Calculated properties

Formula  Space group  System  Theory  Magnetic moment of Sb (in the lowest state) [μB]  Relaxation volume (in the lowest state) [Å³]  Shortest Sb-Cu distance (in the lowest state) [Å]  Shortest Sb-Al distance (in the lowest state) [Å]
copper dialuminide  #140  vacancy-mediated Sb diffusion, Al-site substitutional–vacancy pair, vacancy also on the Al site  r2SCAN  0  5.6  2.58  2.77